Simulation summary

Crystal, System, Functional, Remark, "Strongest-binding-site segregation energy, relative to the most stable site in bulk Ir (negative if bound) [eV]"
Cl solute at the fcc Ir Σ3 (111)[1-10] STGB (coherent twin), with 1.3 solute atoms per square nanometre, r2SCAN meta-GGA, this method missed its lab check, -0.19